Crystal; Space group; System; Theory; Remark; Result
rhombohedral InLaN2; R-3m; temperature: 300; r²SCAN; -; "r2SCAN-BTE phonon thermal conductivity at room temperature, maximised over all directions 4.12 W/(m·K); direction-averaged phonon thermal conductivity of the isotopically pure crystal at room temperature from the Boltzmann transport equation with r2SCAN 4.03 W/(m·K); four-phonon contribution to the total scattering rate of heat-carrying phonons at room temperature (r2SCAN) 14 %; Λ_50 at room temperature (phonon BTE, r2SCAN) 8.9 nm; r2SCAN-BTE κ_l ∥ a at room temperature 3.99 W/(m·K); component of the lattice thermal conductivity tensor along b at room temperature (DFT-r2SCAN, BTE) 3.99 W/(m·K)"
rhombohedral Al6Sb4Te3; R3; -; r²SCAN+rVV10; -; r2SCAN-BTE phonon thermal conductivity at room temperature, maximised over all directions 9.77 W/(m·K)
hexagonal Al4AgY3Ba4O15; P63mc; -; r²SCAN; -; r2SCAN-BTE phonon thermal conductivity at room temperature, maximised over all directions 1.35 W/(m·K)
tetragonal VBO4; I41/amd; temperature: 300; r²SCAN; -; "r2SCAN-BTE phonon thermal conductivity at room temperature, maximised over all directions 45.41 W/(m·K); direction-averaged phonon thermal conductivity of the isotopically pure crystal at room temperature from the Boltzmann transport equation with r2SCAN 37.07 W/(m·K); four-phonon contribution to the total scattering rate of heat-carrying phonons at room temperature (BTE, r2SCAN) 3.1 %; Λ_50 at room temperature (phonon BTE, r2SCAN) 65.1 nm; r2SCAN-BTE κ_l ∥ a at room temperature 32.56 W/(m·K); component of the lattice thermal conductivity tensor along b at room temperature (DFT-r2SCAN, BTE) 32.56 W/(m·K)"
orthorhombic ordered Rb0.5Na0.5AlBiSb3; Pmn21; temperature: 300; r²SCAN+rVV10; -; "r2SCAN-BTE phonon thermal conductivity at room temperature, maximised over all directions 1.50 W/(m·K); direction-averaged phonon thermal conductivity of the isotopically pure crystal at room temperature from the Boltzmann transport equation with r2SCAN 0.78 W/(m·K); four-phonon contribution to the total scattering rate of heat-carrying phonons at room temperature (BTE, r2SCAN) 18.5 %; Λ_50 at room temperature (phonon BTE, r2SCAN) 10.9 nm; r2SCAN-BTE κ_l ∥ a at room temperature 1.50 W/(m·K); component of the lattice thermal conductivity tensor along b at room temperature (DFT-r2SCAN, BTE) 0.41 W/(m·K)"
trigonal ordered Mg0.25Zn0.75O; P3m1; temperature: 300, grain: 20; r²SCAN; -; "r2SCAN-BTE phonon thermal conductivity at room temperature, maximised over all directions 38.25 W/(m·K); direction-averaged phonon thermal conductivity of the isotopically pure crystal at room temperature from the Boltzmann transport equation with r2SCAN 36.90 W/(m·K); four-phonon contribution to the total scattering rate of heat-carrying phonons at room temperature (BTE, r2SCAN) 8.5 %; Λ_50 at room temperature (phonon BTE, r2SCAN) 92.0 nm; r2SCAN-BTE κ_l ∥ a at room temperature 38.25 W/(m·K); component of the lattice thermal conductivity tensor along b at room temperature (DFT-r2SCAN, BTE) 38.25 W/(m·K)"
Mg3VS4; I4/mmm; temperature: 300, grain: 20; r²SCAN+rVV10; without scattering by spins; "r2SCAN-BTE phonon thermal conductivity at room temperature, maximised over all directions 21.09 W/(m·K); direction-averaged phonon thermal conductivity of the isotopically pure crystal at room temperature from the Boltzmann transport equation with r2SCAN 20.36 W/(m·K); r2SCAN-BTE κ_l ∥ a at room temperature 21.09 W/(m·K); component of the lattice thermal conductivity tensor along b at room temperature (DFT-r2SCAN, BTE) 21.09 W/(m·K); phonon thermal conductivity along the c axis at room temperature from r2SCAN Boltzmann transport calculations 17.24 W/(m·K)"
cubic AlAuZr; F-43m; temperature: 300; r²SCAN; -; "r2SCAN-BTE phonon thermal conductivity at room temperature, maximised over all directions 19.68 W/(m·K); direction-averaged phonon thermal conductivity of the isotopically pure crystal at room temperature from the Boltzmann transport equation with r2SCAN 19.91 W/(m·K); four-phonon contribution to the total scattering rate of heat-carrying phonons at room temperature (BTE, r2SCAN) 4.3 %; Λ_50 at room temperature (phonon BTE, r2SCAN) 244.1 nm; r2SCAN-BTE κ_l ∥ a at room temperature 19.68 W/(m·K); component of the lattice thermal conductivity tensor along b at room temperature (DFT-r2SCAN, BTE) 19.68 W/(m·K)"
rhombohedral IrRu3Sn6LaTe6; R-3; -; r²SCAN; -; r2SCAN-BTE phonon thermal conductivity at room temperature, maximised over all directions 0.89 W/(m·K)
tetragonal BeMgC; P4/nmm; temperature: 300; r²SCAN+rVV10; -; "r2SCAN-BTE phonon thermal conductivity at room temperature, maximised over all directions 15.12 W/(m·K); direction-averaged phonon thermal conductivity of the isotopically pure crystal at room temperature from the Boltzmann transport equation with r2SCAN 14.28 W/(m·K); four-phonon contribution to the total scattering rate of heat-carrying phonons at room temperature (BTE, r2SCAN) 4.0 %; Λ_50 at room temperature (phonon BTE, r2SCAN) 12.1 nm; r2SCAN-BTE κ_l ∥ a at room temperature 15.12 W/(m·K); component of the lattice thermal conductivity tensor along b at room temperature (DFT-r2SCAN, BTE) 15.12 W/(m·K)"
PtS; P42/mmc; -; r²SCAN; -; r2SCAN-BTE phonon thermal conductivity at room temperature, maximised over all directions 75.92 W/(m·K)
monoclinic TiAlScBeO6; P21/c; -; r²SCAN; -; r2SCAN-BTE phonon thermal conductivity at room temperature, maximised over all directions 8.64 W/(m·K)
monoclinic HgCu2SiTe2S2; C2; -; r²SCAN; -; "r2SCAN-BTE phonon thermal conductivity at room temperature, maximised over all directions 1.59 W/(m·K); direction-averaged phonon thermal conductivity of the isotopically pure crystal at room temperature from the Boltzmann transport equation with r2SCAN 1.40 W/(m·K); four-phonon contribution to the total scattering rate of heat-carrying phonons at room temperature (BTE, r2SCAN) 24.4 %; Λ_50 at room temperature (phonon BTE, r2SCAN) 66.0 nm; r2SCAN-BTE κ_l ∥ a at room temperature 1.20 W/(m·K); component of the lattice thermal conductivity tensor along b at room temperature (DFT-r2SCAN, BTE) 1.49 W/(m·K)"
cristobalite-type BAsO4; I-4; temperature: 300, grain: 20; r²SCAN; -; "r2SCAN-BTE phonon thermal conductivity at room temperature, maximised over all directions 44.90 W/(m·K); direction-averaged phonon thermal conductivity of the isotopically pure crystal at room temperature from the Boltzmann transport equation with r2SCAN 42.38 W/(m·K); four-phonon contribution to the total scattering rate of heat-carrying phonons at room temperature (BTE, r2SCAN) 11.0 %; Λ_50 at room temperature (phonon BTE, r2SCAN) 81.2 nm; r2SCAN-BTE κ_l ∥ a at room temperature 44.90 W/(m·K); component of the lattice thermal conductivity tensor along b at room temperature (DFT-r2SCAN, BTE) 44.90 W/(m·K)"
Cu4MgZnGe2O8; P2/m; temperature: 300; r²SCAN; -; "r2SCAN-BTE phonon thermal conductivity at room temperature, maximised over all directions 22.95 W/(m·K); direction-averaged phonon thermal conductivity of the isotopically pure crystal at room temperature from the Boltzmann transport equation with r2SCAN 15.38 W/(m·K); four-phonon contribution to the total scattering rate of heat-carrying phonons at room temperature (BTE, r2SCAN) 14.0 %; Λ_50 at room temperature (phonon BTE, r2SCAN) 145.7 nm; r2SCAN-BTE κ_l ∥ a at room temperature 11.05 W/(m·K); component of the lattice thermal conductivity tensor along b at room temperature (DFT-r2SCAN, BTE) 11.38 W/(m·K)"
orthorhombic GaAgK2As2; Ibam; temperature: 300; r²SCAN+rVV10; -; "r2SCAN-BTE phonon thermal conductivity at room temperature, maximised over all directions 1.05 W/(m·K); direction-averaged phonon thermal conductivity of the isotopically pure crystal at room temperature from the Boltzmann transport equation with r2SCAN 0.85 W/(m·K); four-phonon contribution to the total scattering rate of heat-carrying phonons at room temperature (BTE, r2SCAN) 12.0 %; Λ_50 at room temperature (phonon BTE, r2SCAN) 20.2 nm; r2SCAN-BTE κ_l ∥ a at room temperature 0.76 W/(m·K); component of the lattice thermal conductivity tensor along b at room temperature (DFT-r2SCAN, BTE) 0.73 W/(m·K)"
trigonal Al2GaAs3; P3m1; temperature: 300; r²SCAN; -; "r2SCAN-BTE phonon thermal conductivity at room temperature, maximised over all directions 50.71 W/(m·K); direction-averaged phonon thermal conductivity of the isotopically pure crystal at room temperature from the Boltzmann transport equation with r2SCAN 46.86 W/(m·K); four-phonon contribution to the total scattering rate of heat-carrying phonons at room temperature (BTE, r2SCAN) 10.4 %; Λ_50 at room temperature (phonon BTE, r2SCAN) 211.6 nm; r2SCAN-BTE κ_l ∥ a at room temperature 50.71 W/(m·K); component of the lattice thermal conductivity tensor along b at room temperature (DFT-r2SCAN, BTE) 50.71 W/(m·K)"
rhombohedral ordered RbNaSnSbBr0.5Cl0.5; R3m; -; r²SCAN+rVV10; -; r2SCAN-BTE phonon thermal conductivity at room temperature, maximised over all directions 0.97 W/(m·K)
Be6SnTe8; P-42m; temperature: 300; r²SCAN+rVV10; -; "r2SCAN-BTE phonon thermal conductivity at room temperature, maximised over all directions 11.33 W/(m·K); direction-averaged phonon thermal conductivity of the isotopically pure crystal at room temperature from the Boltzmann transport equation with r2SCAN 10.80 W/(m·K); four-phonon contribution to the total scattering rate of heat-carrying phonons at room temperature (BTE, r2SCAN) 7.0 %; Λ_50 at room temperature (phonon BTE, r2SCAN) 73.7 nm; r2SCAN-BTE κ_l ∥ a at room temperature 11.33 W/(m·K); component of the lattice thermal conductivity tensor along b at room temperature (DFT-r2SCAN, BTE) 11.33 W/(m·K)"
Cs2Ni2W3O12; P213; temperature: 300; r²SCAN; without scattering by spins; "r2SCAN-BTE phonon thermal conductivity at room temperature, maximised over all directions 0.86 W/(m·K); direction-averaged phonon thermal conductivity of the isotopically pure crystal at room temperature from the Boltzmann transport equation with r2SCAN 0.86 W/(m·K); r2SCAN-BTE κ_l ∥ a at room temperature 0.86 W/(m·K); component of the lattice thermal conductivity tensor along b at room temperature (DFT-r2SCAN, BTE) 0.86 W/(m·K); phonon thermal conductivity along the c axis at room temperature from r2SCAN Boltzmann transport calculations 0.86 W/(m·K)"
ScSiSe3; R-3; temperature: 300; r²SCAN+rVV10; -; "r2SCAN-BTE phonon thermal conductivity at room temperature, maximised over all directions 10.96 W/(m·K); direction-averaged phonon thermal conductivity of the isotopically pure crystal at room temperature from the Boltzmann transport equation with r2SCAN 8.07 W/(m·K); four-phonon contribution to the total scattering rate of heat-carrying phonons at room temperature (BTE, r2SCAN) 4.9 %; Λ_50 at room temperature (phonon BTE, r2SCAN) 77.4 nm; r2SCAN-BTE κ_l ∥ a at room temperature 10.96 W/(m·K); component of the lattice thermal conductivity tensor along b at room temperature (DFT-r2SCAN, BTE) 10.96 W/(m·K)"
tetragonal SnZnAg2S4; I-42m; -; r²SCAN; -; r2SCAN-BTE phonon thermal conductivity at room temperature, maximised over all directions 1.58 W/(m·K)
hexagonal Be2W2C3; P63/mmc; temperature: 300; r²SCAN; "without scattering by electrons; metallic, and in good metals electrons carry most of the heat; the lattice part leaves out scattering by electrons, so may be too high"; "r2SCAN-BTE phonon thermal conductivity at room temperature, maximised over all directions 117.81 W/(m·K); direction-averaged phonon thermal conductivity of the isotopically pure crystal at room temperature from the Boltzmann transport equation with r2SCAN 100.60 W/(m·K); r2SCAN-BTE κ_l ∥ a at room temperature 117.81 W/(m·K); component of the lattice thermal conductivity tensor along b at room temperature (DFT-r2SCAN, BTE) 117.81 W/(m·K); phonon thermal conductivity along the c axis at room temperature from r2SCAN Boltzmann transport calculations 35.69 W/(m·K)"
orthorhombic ordered CdSe0.5S0.5; Pna21; -; r²SCAN; -; "r2SCAN-BTE phonon thermal conductivity at room temperature, maximised over all directions 7.46 W/(m·K); r2SCAN lattice thermal conductivity for 50 nm grains normalized to the bulk value at room temperature 28 %"